DFT results

The etch step ClF3(g) → ClF (near the surface, with no covalent bond to it) + 2 F (together on the site's own Si), with the surface's Si-Si (the named bond) parted (the first reaction of ClF3 near the Si-Si back bond of (*Si)3SiF) on Si(111), with one F on each top Si atom (1.15 nm² cell) was studied in HSE06-D3(BJ)//r²SCAN+rVV10 (remark: not checked against measurements), where its reactant adsorption energy before reaction (negative means binding) equals -0.15 eV.

the gas-phase dissociative ionization e⁻ + tBuNHNH2 → tBu⁺ + N2H3 + 2 e⁻ (parent molecule: tert-butylhydrazine) was studied in B2GP-PLYP-D3(BJ)//ωB97X-D3(BJ) (remark: this method's mean absolute error is over its lab check's limit), where its thermodynamic energy threshold E_thr at 0 K equals 9.36 eV.

Within B2GP-PLYP-D3(BJ)//ωB97X-D3(BJ), the SeH + Cl channel of gas-phase SeHCl dissociation (remark: not checked against measurements) is found to have a BDE at 0 K of 2.41 eV.

one Cs atom on free-standing monolayer h-BN with a 21.8° tilt boundary of pentagons and heptagons, with B-B bonds (where it lands from above, in a periodic sheet of 96 atoms) was studied in HSE06+rVV10 on r²SCAN+rVV10 geometries (remark: the cell has a second, opposite boundary), where its E_HOMO − E_vac (atom side) equals -2.00 eV and its lowest unoccupied molecular orbital (LUMO) energy with respect to the vacuum on the atom's side of the sheet equals -1.30 eV.

The reaction WF6 → WF5* + F* at a full inhibitor layer of acetylacetone (enol) (bound by Hacac → C5H7O2* + ½ H2; 3.4 per nm²), less one molecule per cell, on clean TiN(100) (1.78 nm² surface unit cell) was studied in r²SCAN+rVV10 (remark: not checked against measurements), where its adsorbed-product state energy with respect to the isolated reactants equals -3.78 eV.

a single Ru adatom at a B step (with a triangular microfacet), with Sn in every third site of its edge, of Ru(0001) was studied in r²SCAN+rVV10 (remark: the program warned about an electronic state; functionals disagree on its spin; the slab's magnetism may be an artefact; the added element's arrangement is assumed), where its energy at the lower step edge relative to the terrace equals -0.599 eV.

a shorted capacitor of polar (Pca21) Hf0.5Zr0.5O2 (001) between Ti-ended TiN(111) electrodes (8 cation planes thick, ordered alloy, rock-salt TiN strained to fit the film, abrupt single-domain model, polarization counted from cubic fluorite, with 1/2 O added for each outermost cation at its top interface, polarized away from the top interface, at the interface that the polarization points toward) was studied in r²SCAN+rVV10 (remark: not checked against measurements; the film became distorted at an interface; the film reconstructed here), where its areal density of contacts between oxygen in the film and titanium in the electrode equals 22.7 per nm², its min. contact length (film O to electrode Ti) equals 2.09 Å, its interatomic distance averaged over O(film)···Ti(electrode) contacts equals 2.19 Å, its areal density of contacts between hafnium in the film and titanium in the electrode equals 12.6 per nm², its min. contact length (film Hf to electrode Ti) equals 2.86 Å and its interatomic distance averaged over Hf(film)···Ti(electrode) contacts equals 3.27 Å.

an M-phase (P21/c) HfO₂ (-111) film with 5 layers of metal ions and vacuum on both sides (surface oxygen replaced by chlorine (2 Cl per O), 1 O exchanged per side per 44 Å²) was studied in r²SCAN+rVV10 (remark: the same calculation in HSE06 missed its lab check; the k-mesh can miss a band edge), where its depth of the bulk valence band maximum below the average of the two surface vacuum levels equals 8.05 eV.

Within r²SCAN+rVV10, (001)-oriented polar orthorhombic Hf₀.₅Zr₀.₅O₂ (space group Pca2_1) between short-circuited (110)-oriented tungsten electrodes (8 cation planes thick, ordered alloy, bcc W strained to fit the film, abrupt single-domain model, polarization counted from cubic fluorite, with 1/2 O removed and 1/2 N added for each outermost cation at its top interface, at the top electrode) (remark: this method missed its lab check; includes any change in the interface's bonding) is found to have a change in the interfacial barrier EC − EF on ferroelectric switching (P away from minus toward the electrode) of 0.45 eV, a ferroelectric modulation of the electron barrier height after scaling to a thick film (polarisation away from minus towards the electrode) of 0.44 eV and a screening length λ_eff of 0.036 Å.

The exchange of a solute Fe atom with a neighboring Au vacancy in gold [Fm-3m, No. 225] (d = 2.92 Å, Δ(x, y, z) = (0, 0.5, 0.5) in fractional coordinates) was studied in PBEsol + a wind-force scattering model (remark: the same calculation in r2SCAN missed its lab check; the functionals differ widely), where its K (= Z*w·ρ, j ∥ jump direction, negative along the electron flow) equals -246 micro-ohm cm.

An N atom (bonded to 2 C and Sn; one of 2 alike) of intact adsorbed Sn(NMe2)4 on Mo(110) with half a monolayer of O adsorbed at three-fold hollows in a (2×1) pattern (adsorbed at an areal density of 0.89/nm²) was studied in r²SCAN on r²SCAN+rVV10 geometries, where its ground-state Bader charge of N equals -1.30 e.

Within DFT (LDA), wz-AlN:Mg,Hf with 16.7% Mg and 16.7% Hf as percentages of all cation sites ((0001) film, +1% biaxial strain, one Al₃₂Mg₈Hf₈N₄₈ SQS) (remark: the same calculation in r2SCAN+rVV10 missed its lab check) is found to have a high-frequency relative permittivity ε∞ perpendicular to c of 5.15 and a high-frequency dielectric constant parallel to the c axis of 5.47.